Simulation summary

Compound & System & Functional & Remark & Nuclear quadrupole coupling constant C_Q of ⁷¹Ga [MHz] \\
\hline
low-density amorphous structure of InGaZnO4 at 5.24 grams per cubic centimetre & Ga atom (bonded to 4 O; 3.33 Å from the defect) at interstitial H (charge +1; as a hydroxyl; nearest metals Ga at 2.4 Å, Zn at 2.4 Å, In at 3.1 Å, Ga at 3.3 Å and Ga at 3.3 Å) & HSE06 on r²SCAN geometries & such values missed their lab check; a learned potential made the glass & 25.0 \\